w-BN (space group P6₃mc, No. 186), [112̄0] axis strained uniaxially by -3% by rSCAN → E_strained − E_unstrained 17.32 meV per atom, uniaxial stress (tension positive) -31.87 GPa
BeZnSe₂ (space group P4̄m2, No. 115), [001] axis strained uniaxially by +2% by SOGGA → E_strained − E_unstrained 1.638 meV per atom, uniaxial stress (tension positive) 1.451 GPa